Computed values

According to revPBE, Ga10AlSbP12 in P1 (remark: doubtful: it includes the strain energy of another functional's geometry) has a ΔH_mix relative to Ga5AlP6 (Cm) and Ga5SbP6 (Cm) of 12.90 meV atom⁻¹.